Simulation summary

* beta-Ga2O3 (space group C2/m, no. 12), Si at the Ga position (Si(Ga)), charge +1, on the Ga site with 4 O at 1.84 to 1.87 Å, atom: O with 1 Si at 1.66 Å and 1 Ga at 2.07 Å, 1.7 Å from the defect: DFT-r2SCAN ground-state Bader charge of O -1.51 e, shift in the QTAIM atomic charge of O from its value in the defect-free crystal -0.20 e
* clean (-111)-oriented monoclinic HfO2 surface, O atom (bonded to C, and to Hf of the surface; O-C 1.27 Å, O-surface Hf 2.19 Å) of intact adsorbed Mo(CO)6, adsorption density 0.76 nm⁻²: r2SCAN on r2SCAN+rVV10 geometries Bader charge on O in the ground state -1.23 e, Bader charge on O in the core-hole state, including the charge of the hole -0.74 e, core-hole-induced increase in the adsorbate's Bader electron count (overestimates CT) 0.26
* hydroxylated monoclinic ZrO2 (-111) facet with 4.5 μ-OH groups per nm², O atom (in HO2; bonded to H and O, and to Zr of the surface; donating an H bond to O) of reacted H2O2 (split into HO2 (on Zr) and H (on O)), adsorption density 0.75 nm⁻²: r2SCAN on r2SCAN+rVV10 geometries (remark: other products may be lower) Bader charge on O in the ground state -0.74 e
* pristine GaN(10-10), O atom (in C2H5O; bonded to C, and to Ga of the surface) of reacted EtOH (split into C2H5O (on Ga) and H (on N)), adsorption density 1.01 nm⁻²: r2SCAN on r2SCAN+rVV10 geometries (remark: other products may be lower) Bader charge on O in the ground state -1.22 e, Bader charge on O in the core-hole state, including the charge of the hole -0.71 e, core-hole-induced increase in the adsorbate's Bader electron count (overestimates CT) 0.26
* bare (001) surface of C54-TiSi2, O atom (bonded to O, and to Si of the surface) of intact adsorbed O2, adsorption density 0.64 nm⁻²: r2SCAN on r2SCAN+rVV10 geometries (remark: the thin slab distorts; the surface is metastable, as it has a lower form; at best metastable, as a reacted form is lower) Bader charge on O in the ground state -0.80 e, Bader charge on O in the core-hole state, including the charge of the hole -0.57 e, core-hole-induced increase in the adsorbate's Bader electron count (overestimates CT) 0.75
* Mo(110) slab with a p(2×1) array of O adatoms in threefold-coordinated hollows (½ monolayer), O atom (in OH; bonded to H, and to 3 Mo of the surface) of the adsorbed product of the step H2O → OH* + H* (H2O dissociates at a bond to H), adsorption density 0.89 nm⁻²: r2SCAN on r2SCAN+rVV10 geometries (remark: the product may have lower forms) Bader charge on O in the ground state -1.26 e, Bader charge on O in the core-hole state, including the charge of the hole -0.85 e, core-hole-induced increase in the adsorbate's Bader electron count (overestimates CT) 0.46
* hydroxylated α-Al2O3(0001), with 15.3 bridging OH per nm², surface O atom (bonded to H and 2 Al, and to Zn of the adsorbate; donating 2 H bonds to O; level with the adsorbate-free surface's top heavy atom; one of 2 alike) beside the adsorbed product of the step O-H* + ZnEt2 → O-ZnEt* + C2H6, coverage 0.73 per nm²: r2SCAN on r2SCAN+rVV10 geometries (remark: the product may have lower forms) Bader charge on O in the ground state -1.51 e, Bader charge on O in the core-hole state, including the charge of the hole -0.95 e, range of initial-state O 1s core-level shifts among like atoms (max − min) 0.31 eV
* alpha-quartz SiO2 (space group P3221, no. 154), S at the O position (S(O)), defect charge of +2: DFT-r2SCAN (remark: metastable, as the same atoms form a lower defect) average Bader charge of 3 O atoms 3.3 Å from the defect center -1.61 e, Bader partial charge q on one oxygen atom lying 3.4 Å from the defect center -1.61 e, average Bader charge of 2 Si atoms 3.6 Å from the defect center 3.21 e